DFT results

According to optB88-vdW, the (101) surface of Ti5NiGa4 (space group P4/mmm) (11.0 Å film) has a net magnetic moment μ of 0.06 μB/atom. According to DFT (LDA), Cs₂NaTiBr₆ (space group Fm3̄m) has a net magnetic moment μ of 0.10 μB/atom. At the DFT-PBEsol level, the (100) BaCoO₃ surface (space group Cmcm) (5.7 Å thin film) shows a net magnetic moment μ of 0.44 μB/atom. At the DFT-HSE06 level, the (110) TaMnRuGa surface (space group F4̄3m) (4.3 Å thin film) shows a net magnetic moment μ of 0.73 μB/atom. At the DFT-r2SCAN level, the (10-11) surface of Tl2CrF6 (space group P-3m1) (10.4 Å film) shows a net magnetic moment μ of 0.22 μB/atom. At the HSEsol level, the (010) surface of Ca2VO4 (space group Pbam) (4.6 Å film) shows a net magnetic moment μ of 0.14 μB/atom. According to DFT-PBEsol, the (110) Fe₄PtPd₂Ni₃ surface (space group P4mm) (3.7 Å thin film) has a net magnetic moment μ of 1.53 μB/atom. According to DFT-HSE06, the (110) Ti₅Zn₄Al surface (space group P4/mmm) (7.9 Å thin film) has a net magnetic moment μ of 0.64 μB/atom. At the DFT-r2SCAN level, ErOs₂Si₂ (space group I4/mmm) shows a net magnetic moment μ of 0.61 μB/atom. According to DFT-PBEsol, the (11-20) surface of Co2NiCu (space group P3m1) (4.9 Å film) has a net magnetic moment μ of 1.04 μB/atom. At the DFT-r2SCAN level, a (10-10) film of FePt2 (about 13 Å thick, with Mn for the outermost Fe) shows a net magnetic moment μ of 1.46 μB/atom. At the DFT (LDA) level, HfZrMn₃Ge₄ (space group Fmm2) shows a net magnetic moment μ of 0.52 μB/atom. At the TM level, the (10-11) surface of V2S3 (space group R-3c) (4.6 Å film) shows a net magnetic moment μ of 0.27 μB/atom. At the DFT-HSE06 level, the (001) MnGaGe surface (space group I4/mmm) (5.7 Å thin film) shows a net magnetic moment μ of 1.15 μB/atom. According to DFT-PBEsol, Sc₂VFeO₆ (space group P2₁/c) (remark: doubtful) has a net magnetic moment μ of 0.30 μB/atom. At the DFT-r2SCAN level, the (110) surface of Nb2MoCo (space group Fm-3m) (8.8 Å film) shows a net magnetic moment μ of 0.30 μB/atom.